Computed values

| formula | space group | case | theory | result |
|---|---|---|---|---|
| RuIr₃O₈ | C2/m | [001], [100] shear strain component = +3% | PET-MAD-S 1.6 (machine-learned potential) | strain energy per atom 6.746 meV atom⁻¹; τ 6.796 GPa |
| KNbO3 | Pm-3m | -2% biaxial strain in the (001) plane | GGA-PBEsol | strain energy per atom 16.27 meV atom⁻¹; average in-plane stress (σxx + σyy)/2 (tensile > 0) -10.45 GPa |
| L12 FeNi₃ | Pm3̄m | uniaxial strain ∥ [001]: +1% | EAM (force field) | strain energy per atom 0.765 meV atom⁻¹; uniaxial tensile stress (negative in compression) 2.381 GPa |
| In₃Al₃N₅P | P3m1 | (0001)-plane biaxial strain: +2.4% | PET-OMAD-S (machine-learned potential) | strain energy per atom 8.411 meV atom⁻¹; average in-plane stress (σxx + σyy)/2 (tensile > 0) 4.162 GPa |
| cubic BaF₂ | Fm3̄m | uniaxial strain ∥ [111]: +1.6% | PET-OMat-S (machine-learned potential) | strain energy per atom 1.020 meV atom⁻¹; uniaxial tensile stress (negative in compression) 0.986 GPa |
| MgSnN₂ | R3m | uniaxially strained by +3% along [0001], zero transverse strain | SevenNet-0+D3(BJ) (machine-learned potential) | strain energy per atom 8.721 meV atom⁻¹; uniaxial tensile stress (negative in compression) 6.391 GPa |
| SiO2 | P6222 | +2% uniaxial strain along [0001], other dimensions held | r²SCAN | strain energy per atom 3.151 meV atom⁻¹; uniaxial tensile stress (negative in compression) 4.154 GPa |
| Cu₂InAlO₄ | P2/m | uniaxial strain ∥ [010]: +1.5% | GGA-PBEsol | strain energy per atom 1.250 meV atom⁻¹; uniaxial tensile stress (negative in compression) 2.483 GPa |